Simulation summary

[DFT-r2SCAN] strontium aluminum niobate (#123), -1% uniaxial strain parallel to [001]: volume per atom = 12.0 Å^3/atom
[DFT-PBEsol] Au2Nb (#191), +3% biaxial strain in (0001), no Poisson relaxation: DOS within ~0.2 eV of EF = 0.335 states/eV per atom, strain energy per atom = 42.86 meV/atom, avg. in-plane stress (+ = tension) = 12.70 GPa